Calculated properties

Compound & Symmetry & System & Functional & Remark & Result \\
\hline
ZrTe5 (zirconium pentatelluride) & Cmcm & - & PBE+D3(BJ) & - & average volume per atom 32.1 Å³ per atom \\
ZrTiN2 & P4/mmm & (110) surface, 6.6 Å film & GGA-PBEsol & - & specific surface energy 1.46 J/m^2 \\
Li2Mg(1 0 0) surface & Cmcm & 12.2 Å slab & r2SCAN+D3(BJ) & - & theoretical bandgap 0.00 eV \\
ordered W0.6Mo0.4(0 1 0) surface & Fmmm & 4.4 Å slab & GGA-PBEsol & - & electronic DOS in a window of about ±0.2 eV centered on the Fermi energy 1.058 states/eV per atom \\
baddeleyite-type NOTa(0 1 0) surface & - & 10.1 Å slab & GGA-PBEsol & - & conduction band minimum below the vacuum level 2.54 eV \\
ordered Ta0.5Nb0.5P & Imm2 & neutral P vacancy defect (VP) (next to 4 Nb and 2 Ta), 36-atom simulation cell, with respect to the elemental phases & GGA-PBEsol & doubtful: it includes the strain energy of another functional's geometry & E_f 4.56 eV \\
PdTa2S3Se3 & - & sheet & GGA-PBEsol & doubtful: it includes the strain energy of another functional's geometry & formation enthalpy -0.77 eV atom⁻¹ \\
BInP2 & - & film with its surfaces parallel to the (11-20) planes, ~7 Å thick, indexed on the ordered crystal's axes, outermost P replaced by As & LDA & - & conduction band minimum below the vacuum level 4.56 eV \\
GeMg6SiSn & Imm2 & - & MACE-MPA-0+D3(BJ) (machine-learned potential) & - & average volume per atom 22.0 Å³ per atom \\
ordered In0.4Ga0.4Al0.2P(0 1 0) surface & Imm2 & 6.0 Å slab & TPSS & - & valence band maximum below the vacuum level 5.17 eV \\
RhSi (rhodium silicide) & P21/c & (0 0 1) slab, 10.2 Å slab & GGA-PBEsol & doubtful: it includes the strain energy of another functional's geometry & specific surface energy 1.72 J/m^2 \\
ordered In0.25Al0.75N(0 1 0) surface & Cm & 6.4 Å slab & LDA & - & valence band maximum below the vacuum level 5.90 eV \\
ordered Ta0.5Nb0.5SSe & - & nanosheet & GGA-PBEsol & - & E_vac − EF 5.02 eV \\
Zr3N4 (zirconium(IV) nitride) & I41/amd & C-for-N substitution (CN), 1 out of 16 & r2SCAN+D3(BJ)-ATM & doubtful: the cell isn't fully relaxed & energy of substitution 4.18 eV \\
C2TiV(11-20) surface & R-3m & 9.0 Å slab & MACE-MPA-0 (machine-learned potential) & - & specific surface energy 2.85 J/m^2 \\
ordered InGaSb0.75As0.25Bi & R3m & - & optB88-vdW & - & theoretical bandgap 0.00 eV \\